ωB97M-V//r2SCAN+rVV10 run on α-cristobalite SiO₂(101) with 4.9 Q3 silanols (single Si-OH) per nm², reaction O-AlMe2* + N2H4 → O-AlMe(NHNH2)* + CH4 (co-reactant's ligand exchange; following O-H* + AlMe3 → O-AlMe2* + CH4; the grafted Al is bonded to one O and one OH of the surface), 1.63 nm² simulation cell (remark: r2SCAN+rVV10 missed its lab check on barriers) finished: activation barrier (from the adsorbed state) = 1.06 eV, transition-state energy (relative to the separated reactants) = -0.01 eV, reverse barrier (from the adsorbed products) = 0.63 eV
r2SCAN+rVV10 run on H-covered Si(111) with one adatom bound to each topmost Si, etch step (*Si)3Si(NH2) + HF(g) → (*Si)2SiF(NH2) + *SiH (HF breaking the Si-Si back bond), lateral cell size: 1.15 nm² (remark: this method missed its lab check on barriers) finished: activation barrier (from the adsorbed state) = 1.94 eV, transition-state energy (relative to the separated reactants) = 1.40 eV, reverse barrier = 1.82 eV